trigonal WSSe [P$\bar{3}$m1, no. 164], atomically thin sheet, 1L by rSCAN (remark: doubtful: it includes the strain energy of another functional's geometry) => formation energy -0.74 eV per atom